Calculated properties

Task: estimate the DFT-LDA result for TlMoOF2 (P4/mmm) (remark: doubtful).
Answer: magnetization M 0.00 μB per atom

Task: estimate the CAM-B3LYP result for YSr2O3F (P4/nmm).
Answer: computed energy gap 7.64 eV